| compound | case | functional | remark | result |
|---|---|---|---|---|
| ClF<sub>3</sub> on an amorphous SiO<sub>2</sub> film surface with [OH] = 4.1 nm⁻² | molecular adsorbate, areal density 0.69 nm⁻² | r2SCAN+rVV10 | this method missed its lab check; one small patch, and a learned potential made the glass; the surface is metastable, as it has a lower form | adsorption energy E<sub>ads</sub> (negative = exothermic) -0.76 eV |
| GaCl<sub>3</sub> adsorption complex on clean Ru(0001) | molecular adsorbate, areal density 0.99 nm⁻² | rev-vdW-DF2 | the same calculation in r2SCAN+rVV10 missed its lab check; counts from the monomer, though the vapour can be largely dimers; at best metastable, as a reacted form is lower in r2SCAN+rVV10 | adsorption energy E<sub>ads</sub> (negative = exothermic) -2.34 eV |
| acetic acid adsorbed on aminated monoclinic HfO2(001), with 3.8 bridging NH2 and 3.8 bridging OH per nm² | coverage 0.95 per nm², intact | RPA@PBEsol//r2SCAN+rVV10 | not checked against measurements; the surface is metastable, as it has a lower form; at best metastable, as a reacted form is lower in r2SCAN+rVV10; a bond of the surface opens | adsorption energy E<sub>ads</sub> (negative = exothermic) -1.07 eV |
| acetic acid adsorbed on fluorinated α-Al2O3(0001), with 15.3 bridging F per nm² | molecular adsorbate, areal density 0.73 nm⁻² | RPA+rSE@PBEsol//r2SCAN+rVV10 | not checked against measurements | adsorption energy E<sub>ads</sub> (negative = exothermic) -0.26 eV |
| F<sub>2</sub> on mono-F-terminated Si(100)-(2×1), both dimer atoms carrying one F each | molecular adsorbate, areal density 0.85 nm⁻² | rev-vdW-DF2//r2SCAN+rVV10 | not checked against measurements; at best metastable, as a reacted form is lower in r2SCAN+rVV10 | adsorption energy E<sub>ads</sub> (negative = exothermic) -0.17 eV |
| MoO2Cl2 adsorbed on Mo(110) precovered with 5.3 H per nm² | 1.12 nm² cell | rev-vdW-DF2 | this method missed its lab check on clean surfaces; it may split as it lands | E<sub>ads</sub> (negative if bound) -4.89 eV; adsorption energy difference from the bare surface (positive if weaker) 0.10 eV |
| W(CO)6 adsorbed on amorphous Si3N4 with 4.3 NH2 and 4.3 NH per nm² | coverage 0.86 per nm², intact | HSE06-D3//r2SCAN+rVV10 | not checked against measurements; one small patch, and a learned potential made the glass; the surface is metastable, as it has a lower form; at best metastable, as a reacted form is lower in r2SCAN+rVV10 | adsorption energy E<sub>ads</sub> (negative = exothermic) -0.72 eV |